Simulation summary

formula	space group	functional	remark	enthalpy of mixing ΔH_mix from the Imm2 end members In3PAsSb and In3PAsBi [meV/atom]
In6P2As2BiSb	No. 5	HSE06	doubtful: it includes the strain energy of another functional's geometry	4.689